PBEsol ΔSCF on r²SCAN+rVV10 geometries run on amorphous SiO2 with a surface OH density of 4.1 nm⁻², O atom (in a molecule with no bond to the surface; bonded to C; accepting 2 H bonds from O) of intact adsorbed acetic acid, coverage 0.69 per nm² (remark: its lab check passed, but had no case like this; one small patch, and a learned potential made the glass; the surface is metastable, as it has a lower form) finished: core-level O 1s binding energy (from the vacuum level of the adsorbate-free surface, calibrated to one measured line) = 538.38 eV, core-level O 1s binding-energy shift (relative to the substrate's own line) = 0.22 eV
HSE06 ΔSCF on r²SCAN+rVV10 geometries run on amorphous InGaZnO4 with a surface OH density of 6.9 nm⁻², surface O atom (bonded to H and Ga, and to Ga of the adsorbate; donating an H bond to O; 0.2 Å below the adsorbate-free surface's top heavy atom) beside intact adsorbed GaCl3, coverage 0.86 per nm² (remark: its lab check passed, but had no case like this; one small patch, and a learned potential made the glass; the surface is metastable, as it has a lower form; at best metastable, as a reacted form is lower) finished: core-level O 1s binding energy (from the vacuum level of the adsorbate-free surface, calibrated to one measured line) = 537.67 eV, core-level O 1s binding-energy shift (relative to the substrate's own line) = 3.14 eV
r²SCAN ΔSCF on r²SCAN+rVV10 geometries run on (-111)-oriented monoclinic HfO2 after surface hydroxylation (2.3 × 10¹⁴ terminal and 2.3 × 10¹⁴ bridging OH groups/cm²), O atom (in CH3O; bonded to C, and to Hf of the surface; accepting 2 H bonds from O) of reacted SiMe3(OMe) (split into C3H9Si (on O) and CH3O (on Hf)), coverage 0.76 per nm² (remark: its lab check passed, but had no case like this; other products may be lower) finished: core-level O 1s binding energy (from the vacuum level of the adsorbate-free surface, calibrated to one measured line) = 536.10 eV, core-level O 1s binding-energy shift (relative to the substrate's own line) = 0.90 eV, initial-state part of the O 1s shift (relative to the substrate's own line) = 0.15 eV, final-state (screening) part of the O 1s shift (relative to the substrate's own line) = 0.75 eV
PBEsol ΔSCF on r²SCAN+rVV10 geometries run on bare α-Al2O3(0001), surface O atom (bonded to 3 Al, and to Si of the adsorbate; 0.1 Å below the adsorbate-free surface's top heavy atom; one of 2 alike) beside reacted trisilylamine (split into H8NSi3 (on Al and O) and H (on Al)), coverage 0.73 per nm² (remark: its lab check passed, but had no case like this; other products may be lower) finished: core-level O 1s binding energy (from the vacuum level of the adsorbate-free surface, calibrated to one measured line) = 536.47 eV, core-level O 1s binding-energy shift (relative to the substrate's own line) = 1.00 eV
r²SCAN ΔSCF on r²SCAN+rVV10 geometries run on Si0.5Ge0.5(100)-(2×1), with one H on each dimer atom, O atom (in C4H9O; bonded to C, and to Si of the surface) of reacted butanal (turned into C4H9O (with H from the slab, on Si)), coverage 0.82 per nm² (remark: one random arrangement of the alloy; other products may be lower) finished: core-level O 1s binding energy (from the vacuum level of the adsorbate-free surface, calibrated to one measured line) = 536.21 eV
PBEsol ΔSCF on r²SCAN+rVV10 geometries run on hydroxylated monoclinic ZrO2(-111), with 2.3 terminal OH, 2.3 bridging OH and 2.3 H2O per nm², surface O atom (bonded to 3 Zr; 1.7 Å below the surface's top heavy atom; one of 6 alike) (remark: its lab check passed, but had no case like this) finished: core-level O 1s binding energy (from the vacuum level, calibrated to one measured line) = 534.41 eV, core-level O 1s binding-energy shift (relative to the substrate's own line) = -0.24 eV
r²SCAN ΔSCF on r²SCAN+rVV10 geometries run on bare (010) surface of NiSi (space group Pnma, b < a and b < c), O atom (bonded to C; one of 2 alike) of intact adsorbed CoCp(CO)2, coverage 0.89 per nm² (remark: its lab check passed, but had no case like this; the thin slab distorts; the surface is metastable, as it has a lower form; partly dissociated, with a bond stretched by over 18%; a bond of the surface opens) finished: core-level O 1s binding energy (from the Fermi level, calibrated to one measured line) = 531.39 eV
r²SCAN ΔSCF on r²SCAN+rVV10 geometries run on clean W(110) surface, O atom (in CO; bonded to C, and to W of the surface) of reacted CO2 (split into CO (on W) and O (on W)), coverage 0.88 per nm² (remark: its lab check passed, but had no case like this; other products may be lower) finished: core-level O 1s binding energy (from the Fermi level, calibrated to one measured line) = 531.04 eV